EuAl₂S₄ in Cccm, #66 | r2SCAN | electric field gradient Vzz at Eu 7.51 ×10²¹ V/m² | EFG asymmetry parameter η at the Eu site 0.40 | Eu quadrupolar coupling magnitude 164 MHz | maximum europium nuclear quadrupole resonance (NQR) frequency 47.8 MHz | electric field gradient Vzz at Al -1.31 ×10²¹ V/m² | EFG asymmetry parameter η at the Al site 0.27
C₂₀H₂₈N₄NiO₁₄ in P-1, #2 | r2SCAN+rVV10 | electric field gradient Vzz at Ni -0.72 ×10²¹ V/m² | EFG asymmetry parameter η at the Ni site 0.35 | Ni quadrupolar coupling magnitude 2.82 MHz | maximum nickel nuclear quadrupole resonance (NQR) frequency 1.44 MHz
CaAg₂Zn₂ in I4/mmm, #139 | r2SCAN | electric field gradient Vzz at Ca 0.52 ×10²¹ V/m² | EFG asymmetry parameter η at the Ca site 0.00 | Ca quadrupolar coupling magnitude 0.518 MHz | maximum calcium nuclear quadrupole resonance (NQR) frequency 0.111 MHz | electric field gradient Vzz at Zn -2.58 ×10²¹ V/m² | EFG asymmetry parameter η at the Zn site 0.00
C₇H₇ClN₂ in Cc, #9 | r2SCAN+rVV10 | electric field gradient Vzz at Cl -3.34 ×10²¹ V/m² | EFG asymmetry parameter η at the Cl site 0.48 | Cl quadrupolar coupling magnitude 6.59 MHz | maximum chlorine nuclear quadrupole resonance (NQR) frequency 3.42 MHz
CaPd₃Bi₃ in C2/m, #12 | r2SCAN | electric field gradient Vzz at Ca 1.67 ×10²¹ V/m² | EFG asymmetry parameter η at the Ca site 0.39 | Ca quadrupolar coupling magnitude 1.64 MHz | maximum calcium nuclear quadrupole resonance (NQR) frequency 0.347 MHz
C₇H₇IO in Pca2₁, #29 | r2SCAN+rVV10 | electric field gradient Vzz at O 17.2 ×10²¹ V/m² | EFG asymmetry parameter η at the O site 0.73 | O quadrupolar coupling magnitude 10.6 MHz | maximum oxygen nuclear quadrupole resonance (NQR) frequency 2.94 MHz | electric field gradient Vzz at I 109 ×10²¹ V/m² | EFG asymmetry parameter η at the I site 0.06
KNpSnCl₆ in P-31c, #163 | r2SCAN+U | electric field gradient Vzz at Cl -4.75 ×10²¹ V/m² | EFG asymmetry parameter η at the Cl site 0.74 | Cl quadrupolar coupling magnitude 9.38 MHz | maximum chlorine nuclear quadrupole resonance (NQR) frequency 5.10 MHz
Co₃SnN in Fd-3m, #227 | r2SCAN | electric field gradient Vzz at N 0.45 ×10²¹ V/m² | EFG asymmetry parameter η at the N site 0.57 | N quadrupolar coupling magnitude 0.224 MHz | maximum nitrogen nuclear quadrupole resonance (NQR) frequency 0.200 MHz
C7H12N12O4S in P-1 | r2SCAN+rVV10 | electric field gradient Vzz at S -21.3 ×10²¹ V/m² | EFG asymmetry parameter η at the S site 0.47 | S quadrupolar coupling magnitude 35.8 MHz | maximum sulfur nuclear quadrupole resonance (NQR) frequency 18.5 MHz
N4I in Pna21 | r2SCAN+rVV10 | electric field gradient Vzz at I 113 ×10²¹ V/m² | EFG asymmetry parameter η at the I site 0.39 | I quadrupolar coupling magnitude 1887 MHz | maximum iodine nuclear quadrupole resonance (NQR) frequency 550 MHz
Mn₂Pd₉Al in P4/mmm, #123 | r2SCAN | electric field gradient Vzz at Mn 0.16 ×10²¹ V/m² | EFG asymmetry parameter η at the Mn site 0.00 | Mn quadrupolar coupling magnitude 1.25 MHz | maximum manganese nuclear quadrupole resonance (NQR) frequency 0.375 MHz | electric field gradient Vzz at Al -0.25 ×10²¹ V/m² | EFG asymmetry parameter η at the Al site 0.00
Ag3Zn2Ga6 in R-3m | r2SCAN | electric field gradient Vzz at Zn -3.78 ×10²¹ V/m² | EFG asymmetry parameter η at the Zn site 0.00 | Zn quadrupolar coupling magnitude 11.1 MHz | maximum zinc nuclear quadrupole resonance (NQR) frequency 3.34 MHz
Ca2Rh2Zn in C2/c | r2SCAN | electric field gradient Vzz at Zn -6.04 ×10²¹ V/m² | EFG asymmetry parameter η at the Zn site 0.51 | Zn quadrupolar coupling magnitude 17.8 MHz | maximum zinc nuclear quadrupole resonance (NQR) frequency 5.11 MHz
LiGaAs₂O₇ in C2, #5 | r2SCAN | electric field gradient Vzz at Li 0.196 ×10²¹ V/m² | EFG asymmetry parameter η at the Li site 0.71 | Li quadrupolar coupling magnitude 0.189 MHz | maximum lithium nuclear quadrupole resonance (NQR) frequency 0.102 MHz | electric field gradient Vzz at Ga 1.59 ×10²¹ V/m² | EFG asymmetry parameter η at the Ga site 0.16
TlCrSeO₆ in P312, #149 | r2SCAN | electric field gradient Vzz at Se 2.11 ×10²¹ V/m² | EFG asymmetry parameter η at the Se site 0.05 | electric field gradient Vzz at O 14.1 ×10²¹ V/m² | EFG asymmetry parameter η at the O site 0.78 | O quadrupolar coupling magnitude 8.76 MHz | maximum oxygen nuclear quadrupole resonance (NQR) frequency 2.40 MHz
UCu₂P₂ in P-3m1, #164 | r2SCAN | electric field gradient Vzz at Cu 0.76 ×10²¹ V/m² | EFG asymmetry parameter η at the Cu site 0.00 | Cu quadrupolar coupling magnitude 4.06 MHz | maximum copper nuclear quadrupole resonance (NQR) frequency 2.03 MHz | electric field gradient Vzz at P -0.19 ×10²¹ V/m² | EFG asymmetry parameter η at the P site 0.00